First-principles data

With PET-OMat-S (machine-learned potential), we obtain for Sc2Pd2Pb (P4/mbm) a bulk modulus of 93 GPa. Calculations on ScZr3Si4 (Imm2) (+3% biaxial strain in the (001) plane) with PBE yield a density of states within about 0.2 eV of the Fermi level of 0.506 states/eV per atom, an energy relative to the unstrained cell of 26.08 meV/atom and a mean in-plane stress, positive in tension of 7.593 GPa.